At the WC level, the lanthanum chromium aluminum oxide La₂CrAlO₆ (P4/mmm) (remark: not the ground state; doubtful: it includes the strain energy of another functional's geometry) shows a formation energy per atom of -3.1 eV atom⁻¹. At the PBEsol level, Mn₂Fe₅Pd intermetallic (Imm2) (remark: not the ground state) shows a formation energy per atom of 0.1 eV atom⁻¹. According to r2SCAN, UAsSe (P4/nmm) has a formation energy per atom of -1.3 eV atom⁻¹. At the mBEEF level, the calcium zirconium oxide Ca₄Zr₃O₁₀ (I4/mmm) shows a formation energy per atom of -3.4 eV atom⁻¹. At the PET-OMat-S (machine-learned potential) level, Co₂Au₆Ni intermetallic (Fmmm) shows a formation energy per atom of 0.1 eV atom⁻¹. At the vdW-DF-C09 level, Cu₄NiAl₅ intermetallic (P4/mmm) shows a formation energy per atom of -0.3 eV atom⁻¹. At the rev-vdW-DF2 level, Pd2BiTe3 (P-3m1) shows a formation energy per atom of -0.3 eV atom⁻¹. At the optB86b-vdW level, the cobalt nickel boride CoNi₇B₄ (Cmm2) (remark: doubtful: it includes the strain energy of another functional's geometry) shows a formation energy per atom of -0.3 eV atom⁻¹.